Task: estimate the r²SCAN result for UTc2Cu (P4/mmm).
Answer: permittivity at 633 nm (ε1) -3.5 and permittivity at 633 nm (ε2) 35

Task: estimate the r²SCAN result for Sc₂AsTe (R-3m).
Answer: permittivity at 633 nm (ε1) 6.6 and permittivity at 633 nm (ε2) 7.9

Task: estimate the r²SCAN result for Y₃RuIn intermetallic (Fmmm).
Answer: permittivity at 633 nm (ε1) -0.94 and permittivity at 633 nm (ε2) 19

Q: What does r²SCAN give for Ca2PdSi2 (C2/m)?
A: The permittivity at 633 nm (ε1) is 4.8 and the permittivity at 633 nm (ε2) is 11.

Task: estimate the r²SCAN result for Mg₅Pd₆As (magnesium palladium arsenide) (Cmmm).
Answer: permittivity at 633 nm (ε1) -8.0 and permittivity at 633 nm (ε2) 11

Task: estimate the r²SCAN result for Nb₈Ir intermetallic (Fmmm).
Answer: permittivity at 633 nm (ε1) -8.3 and permittivity at 633 nm (ε2) 34

Task: estimate the r²SCAN result for Zr4MoZn3 (P4/mmm).
Answer: permittivity at 633 nm (ε1) 5.9 and permittivity at 633 nm (ε2) 21

Q: What does r²SCAN give for Sr₂PdGa₃Al₄ intermetallic (P-4m2)?
A: The permittivity at 633 nm (ε1) is 8.6 and the permittivity at 633 nm (ε2) is 21.

Q: What does r²SCAN give for GaSn intermetallic (Pm-3m)?
A: The permittivity at 633 nm (ε1) is -51 and the permittivity at 633 nm (ε2) is 28.

Task: estimate the r²SCAN result for Mg₂Ag₂Zn₃ intermetallic (C2/m).
Answer: permittivity at 633 nm (ε1) -16 and permittivity at 633 nm (ε2) 17

Q: What does r²SCAN give for CaPd₂Zn₄ intermetallic (P4₂/mnm)?
A: The permittivity at 633 nm (ε1) is -6.8 and the permittivity at 633 nm (ε2) is 15.

Task: estimate the r²SCAN result for CoPt intermetallic (I4₁/amd).
Answer: permittivity at 633 nm (ε1) -10 and permittivity at 633 nm (ε2) 29